Calculated properties

PbZnS2 (P3m1), at 2 GPa
functional: DFT (PBEsol)
volume: 24.3 Å3/atom

LaSc₆AlN₈ (C2/m)
functional: r2SCAN meta-GGA
volume: 12.1 Å3/atom

TiRh₄Zn₂Ge (P4/mmm), biaxial ε_∥ = -1%, (001) plane
functional: DFT (PBEsol)
volume: 13.3 Å3/atom

NbMoSi (Pnma), under an applied pressure of 5 GPa
functional: r2SCAN meta-GGA
volume: 15.2 Å3/atom